Calculations on tin-119 Mössbauer spectra of barium platinum tin boride (Ba2Pt6SnB) (space group R-3m) with r2SCAN yield an isomer shift against CaSnO3 or SnO2 (Sn) of 1.50 mm/s, a quadrupole splitting (Sn) of 1.50 mm/s, a field gradient Vzz (Sn) of -18.1 ×10²¹ V/m² and a field gradient's asymmetry (Sn) of 0.00.